Within r2SCAN meta-GGA, an O atom (bonded to 1 In and 3 Ga; 2.93 Å from the defect) at an O vacancy holding one H (charge -1; as H on metal; the missing O was bonded to 2 In, 1 Ga and 1 Zn; nearest metals Zn at 1.6 Å, Ga at 2.2 Å, In at 2.4 Å, Ga at 3.1 Å and In at 3.3 Å) in InGaZnO4 in the amorphous phase (remark: such values missed their lab check; a learned potential made the glass; metals trap two of the electrons, and in HSE06 such forms are almost never as stable as charge +1; the sign means little, as η is near 1) is found to have an oxygen-17 quadrupolar coupling C_Q of 3.02 MHz and an electric-field-gradient (EFG) asymmetry η of 0.92.